DFT results

Calculations on As$_7$K$_2$Ni$_{12}$ (P-6) with PBEsol yield a density of 7.51 g/cm³, an energy above competing phases of 69 meV/atom and a states at Fermi level of 0.62 per eV per atom.
Calculations on AgHf$_4$Pt (P4/mmm) with r2SCAN+rVV10 yield a density of 14.31 g/cm³, an energy above competing phases of 26 meV/atom, a cohesive energy of 6.45 eV/atom and a states at Fermi level of 0.53 per eV per atom.
With r²SCAN, we obtain for BN$_3$Ti$_6$ (P2$_1$/m) a density of 4.96 g/cm³, an energy above competing phases of 98 meV/atom, a cohesive energy of 6.23 eV/atom and a states at Fermi level of 0.51 per eV per atom.
Calculations on Bi3InS6 (R3m) with rev-vdW-DF2 yield a density of 6.15 g/cm³ and an energy above competing phases of 27 meV/atom.
With r²SCAN, we obtain for CaNi4P3 (P4/mmm) a density of 5.80 g/cm³, a cohesive energy of 4.61 eV/atom and a states at Fermi level of 0.587 per eV per atom.
Calculations on Sb2AsS2 (C2/m) with r2SCAN+rVV10 yield a density of 5.17 g/cm³, an energy above competing phases of -9 meV/atom and a cohesive energy of 3.17 eV/atom. When it is measured, the density is 5.21 g/cm³ (paakkonenite).
With r2SCAN+rVV10, we obtain for Ca2Ge (Pnma) a density of 3.08 g/cm³, an energy above competing phases of -75 meV/atom and a cohesive energy of 3.56 eV/atom.
Calculations on Al$_3$Hf$_5$N (P6$_3$/mcm) with r²SCAN yield a density of 10.33 g/cm³, an energy above competing phases of 50 meV/atom, a cohesive energy of 6.01 eV/atom and a states at Fermi level of 0.56 per eV per atom.
With r²SCAN, we obtain for Cu$_4$Ga$_{32}$SSc$_8$ (P4/mmm) (spin-restricted) a density of 6.34 g/cm³, a cohesive energy of 3.49 eV/atom and a states at Fermi level of 0.339 per eV per atom.
Calculations on V36MoRh17C18 (P-6m2) with r²SCAN yield a density of 7.89 g/cm³, an energy above competing phases of 16 meV/atom, a cohesive energy of 6.14 eV/atom and a states at Fermi level of 0.75 per eV per atom.
With r2SCAN+D4, we obtain for ErISe (Pmmn) a density of 5.89 g/cm³ and an energy above competing phases of -11 meV/atom.
With r2SCAN+rVV10, we obtain for HgAl2Te4 (I-4) a density of 5.65 g/cm³, an energy above competing phases of -29 meV/atom and a cohesive energy of 3.06 eV/atom. In the lab, HgAl2Te4 (I-4) shows a density of 5.81 g/cm³ (defect chalcopyrite (uncertain)).
Calculations on AuFe$_3$N (Pm-3m) with r²SCAN yield a density of 10.75 g/cm³, an energy above competing phases of -5 meV/atom, a cohesive energy of 4.51 eV/atom and a states at Fermi level of 0.48 per eV per atom.
With r²SCAN, we obtain for SrMoN2 (P63/mmc) a density of 7.13 g/cm³, a cohesive energy of 5.03 eV/atom and a states at Fermi level of 0.024 per eV per atom.
With r2SCAN+rVV10, we obtain for X1-Lu$_2$O$_5$Si a density of 7.95 g/cm³, an energy above competing phases of 11 meV/atom and a cohesive energy of 7.19 eV/atom. In the lab, Lu2O5Si (C2/c) shows a density of 7.4 g/cm³ (Ce-activated scintillator).
With r2SCAN+rVV10, we obtain for BiLa$_3$Te$_2$ (Cmmm) a density of 7.05 g/cm³, an energy above competing phases of 0 meV/atom, a cohesive energy of 5.05 eV/atom and a states at Fermi level of 0.52 per eV per atom.
Calculations on Lu$_3$Si$_4$ (Cmcm) with r2SCAN+rVV10 yield a density of 8.09 g/cm³, an energy above competing phases of 15 meV/atom, a cohesive energy of 5.46 eV/atom and a states at Fermi level of 0.27 per eV per atom.
With r²SCAN, we obtain for K$_{16}$Na$_{16}$O$_{48}$Te$_{15}$Zr (P3) a density of 3.69 g/cm³, an energy above competing phases of 60 meV/atom and a cohesive energy of 3.80 eV/atom.
With r²SCAN, we obtain for BFeV (P-62m) a density of 6.87 g/cm³, an energy above competing phases of 107 meV/atom, a cohesive energy of 5.67 eV/atom and a states at Fermi level of 0.58 per eV per atom.
Calculations on ordered In$_{0.25}$Ga$_{1.75}$O$_3$ (P-1) with HSE06 yield a density of 6.02 g/cm³ and an energy above competing phases of 7 meV/atom.
Calculations on alpha-MoO3 (Pnma) with r2SCAN+D4 yield a density of 4.76 g/cm³ and an energy above competing phases of 26 meV/atom. As measured, it has a density of 4.69 g/cm³ (orthorhombic).
With r2SCAN+rVV10, we obtain for In$_2$O$_7$Ti$_2$ (C2/m) a density of 4.86 g/cm³, an energy above competing phases of 56 meV/atom and a cohesive energy of 5.83 eV/atom.
Calculations on BMoTi (Cmcm) with r²SCAN yield a density of 7.04 g/cm³, an energy above competing phases of 3 meV/atom, a cohesive energy of 6.13 eV/atom and a states at Fermi level of 0.47 per eV per atom.
With r²SCAN, we obtain for Mg2RhIn5 (Cmcm) a density of 6.84 g/cm³, an energy above competing phases of 47 meV/atom, a cohesive energy of 2.83 eV/atom and a states at Fermi level of 0.35 per eV per atom.
With r²SCAN, we obtain for CsCl-type InLa (Pm-3m) a density of 6.80 g/cm³, an energy above competing phases of 19 meV/atom, a cohesive energy of 3.81 eV/atom and a states at Fermi level of 0.42 per eV per atom.
Calculations on zircon-type CrDyO$_4$ with HSE06 yield a density of 5.89 g/cm³ and an energy above competing phases of -12 meV/atom.
With r²SCAN, we obtain for RhAsS (P213) a density of 7.11 g/cm³, an energy above competing phases of 7 meV/atom and a cohesive energy of 4.48 eV/atom. Experiment gives RhAsS (pyrite-type derivative) a density of 7.22 g/cm³ (298 K, X-ray density).
Calculations on triclinic Ag24ReP23S24 (P1) with r2SCANh yield a density of 4.74 g/cm³ and an energy above competing phases of 98 meV/atom.
With r²SCAN, we obtain for Ni7Pt4 (P-1) a density of 14.30 g/cm³, an energy above competing phases of 31 meV/atom, a cohesive energy of 5.10 eV/atom and a states at Fermi level of 0.93 per eV per atom.
Calculations on BaNaO$_3$Tl (Cmcm) with r²SCAN yield a density of 7.24 g/cm³, an energy above competing phases of 148 meV/atom and a cohesive energy of 3.86 eV/atom.
With r²SCAN, we obtain for ordered TiSn$_{0.25}$Si$_{1.75}$ (P-1) a density of 4.65 g/cm³, an energy above competing phases of 120 meV/atom, a cohesive energy of 4.98 eV/atom and a states at Fermi level of 0.26 per eV per atom.
With r2SCAN+rVV10, we obtain for cubic N2O4 (Im-3) a density of 2.09 g/cm³, an energy above competing phases of -66 meV/atom and a cohesive energy of 3.70 eV/atom. Measurements on it find a density of 1.979 g/cm³ (solid, 78 K).